First-principles data

HSE06 run on two-Si-backed N dangling-bond trap near the Si3N4-on-Si(001) interface, in the amorphous Si3N4, 3.4 Å away from interface 1 (remark: one site in one model; one charge is only metastable; the glass itself may hold the carrier; this method missed its lab check) finished: E(0/-1) − EV, with EV of Si = -0.29 eV
r²SCAN run on N substituting for the Si atom at a dangling-bond site (three Si back bonds) near the HfO2/Si(001) interface, 0.7 Å deep in Si, interface 2, bottom Si(001)/HfO2 interface (remark: one site in one model; one charge is only metastable; its depth differs with its charge; the same calculation in HSE06 missed its lab check) finished: E(0/-1) − EV, with EV of Si = 1.24 eV, E(0/-2) − EV, with EV of Si = 0.92 eV